Computed values

crystal & space group & theory & minimum energy spacing between the highest and second-highest valence bands near the band edge [eV] & magnitude of the exchange splitting of the valence band edge [eV] \\
\hline
CuFeSc$_2$O$_5$ & P$\bar{6}$m2 & r2SCAN+U & 0.00 & 0.00 \\